| Crystal | Symmetry | Case | Method | Result |
|---|---|---|---|---|
| Tl2PdHgCl6 | C2/m, monoclinic | substitutional In impurity at the Tl site (In_Tl), 1 out of 6 | r²SCAN | a-axis length 11.72 Å; b lattice parameter 6.915 Å; lattice constant c 8.028 Å; average bond length at the dopant site (9 nearest neighbors) 3.421 Å; lattice volume change on a per-atom basis 0.064 % |
| ordered Cd0.75Zn0.25Te | I-42m, tetragonal | substitutional Sb impurity at the Cd site (Sb_Cd) (site 1 of 2), 1 out of 12 | r²SCAN | a-axis length 6.555 Å; lattice constant c 12.67 Å; average bond length at the dopant site (4 nearest neighbors) 3.037 Å; lattice volume change on a per-atom basis 1.719 % |